HgInGaSe$_{4}$ (C2, No. 5) | PET-OMat-S (machine-learned potential) | energy relative to the composition-weighted average of HgIn$_{2}$Se$_{4}$ and HgGa$_{2}$Se$_{4}$ in their I-4 forms: -1.107 meV per atom